DFT results

When Ti4NiS8 (space group C2/m) is calculated with r²SCAN, the ΔH_f is -1.42 eV atom⁻¹.